Calculated properties

crystal & space group & case & method & remark & result \\
\hline
β-Si3N4 & - & gadolinium-for-silicon substitution (Gd_Si) & DD-RSH-CAM & this charge state isn't settled & distance from the Gd atom to its nearest neighbour, N (charge -3) 2.14 Å; displacement of the Gd atom from the lattice site (charge -3) 0.25 Å \\
ordered Sc0.125Al0.875N & Cm & gadolinium-for-scandium substitution (Gd_Sc), atomically ordered alloy & DD-RSH-CAM & - & distance from the Gd atom to its nearest neighbour, N (charge +1) 2.16 Å; displacement of the Gd atom from the lattice site (charge +1) 0.14 Å; distance from the Gd atom to its nearest neighbour, N (charge 0) 2.17 Å; displacement of the Gd atom from the lattice site (charge 0) 0.02 Å \\